With N12-SX, we obtain for NiAl$_8$MoTiTa (No. 156) a DOS within ~0.4 eV of E$_F$ of 0.254 states/eV per atom.
With PBEsol+DMFT, we obtain for Ga$_4$Co$_5$Mn (No. 123) a largest long-lived d-shell local moment in the paramagnetic state of 3.440 Bohr magnetons and a maximum equal-time d-shell moment of 3.623 Bohr magnetons.
With LDA, we obtain for La$_4$H$_{11}$F (No. 8) a reciprocal of the direction-averaged inverse hole effective mass of 0.250 m_e.
With LDA, we obtain for a neutral antimony antisite on the phosphorus site in ordered AlP$_{0.25}$Sb$_{0.75}$ (No. 160) (32 atoms per supercell, pure elements as reference) (remark: doubtful: it includes the strain energy of another functional's geometry) an energy of formation of 0.29 eV.